Simulation summary

## BaPd3Ag2 (space group Cmmm)
r²SCAN results
net magnetic moment: 0.00 μB per atom

## Sr16SnSi7O32 (space group P1)
r2SCAN0 results
net magnetic moment: 0.00 μB per atom

## CsCl-type LaTl (space group Pm-3m)
r²SCAN results
net magnetic moment: 0.00 μB per atom

## Tl2CdBr8 (space group C2/m)
r2SCAN+rVV10 results
net magnetic moment: 0.00 μB per atom

## Sc3Mg2Os (space group P-3m1)
r²SCAN results
net magnetic moment: 0.00 μB per atom

## CaNiGa2 (space group Cmcm)
r²SCAN results
net magnetic moment: 0.00 μB per atom

## Mg2Si (space group Fm-3m)
HSE results
net magnetic moment: 0.00 μB per atom

## CuIn12V3O28 (space group Imm2)
r²SCAN results
net magnetic moment: 0.00 μB per atom

## BiSbTe3 (space group R3m)
optB86b-vdW results
net magnetic moment: 0.00 μB per atom

## RbCuPdSe5 (space group P21/m)
r2SCAN+rVV10 results
net magnetic moment: 0.00 μB per atom

## perovskite CaMoO3
GGA-PBEsol results
net magnetic moment: 0.00 μB per atom

## Mg3Ag3Au2 (space group Pmmm)
r²SCAN results
net magnetic moment: 0.00 μB per atom

## wadeite-type K2Si4O9
HSE results
net magnetic moment: 0.00 μB per atom

## Sm3InN (space group Pm-3m)
r²SCAN results
remark: 4f moments left out
net magnetic moment: 0.00 μB per atom

## CrFeSb4 (space group P2/m)
r²SCAN results
net magnetic moment: 0.00 μB per atom

## Ti2TaC2 (space group C2/m)
r²SCAN results
net magnetic moment: 0.00 μB per atom